Calculated properties

Crystal	Symmetry	Functional	Result
Y2PdZn3Al4	P-4m2	DFT-r2SCAN	resistivity times mean free path along worst axis 14.6 ×10⁻¹⁶ Ω m²
AsSr	Immm	r²SCAN+rVV10 shifted to the HSE06 gap	refractive index at 589 nm (along a) 2.70; refractive index at 589 nm (along b) 3.27; refractive index at 589 nm (along c) 2.79
C<sub>2</sub>CdMnO<sub>6</sub>	R-3	r²SCAN+U	magnetic moment 0.00 μB per atom
FePdSi	P4/nmm	DFT-r2SCAN	interband ε2 (0.5 eV) 52; interband ε2 (0.75 eV) 53; interband ε2 (1 eV) 36; interband ε2 (1.25 eV) 30; interband ε2 (1.5 eV) 24; interband ε2 (2 eV) 17
IMo<sub>3</sub>Se<sub>3</sub>	R-3	DFT-HSE06	calculated gap of one spin 1.98 eV
MnPdS<sub>2</sub>	R-3m	DFT-r2SCAN	nearest neighbours (Pd–S) 2.27 Å; nearest neighbours (Mn–S) 2.36 Å
In<sub>3</sub>Ti<sub>4</sub>	P6<sub>3</sub>/m	DFT-r2SCAN	mean Bader charge (Ti) 0.64 e; mean Bader charge (In) -0.85 e
In<sub>2</sub>ScY<sub>4</sub>	R-3m	DFT-r2SCAN	quadrupole coupling size (In) 10.0 MHz; highest NQR line (In) 1.67 MHz